Calculated properties

orthorhombic Y2TaNbO8 (Immm)
functional: DFT (LDA)
remark: doubtful: it includes the strain energy of another functional's geometry
energy of mixing from YTaO4 and YNbO4 in the Cmmm structure: -0.041 meV/atom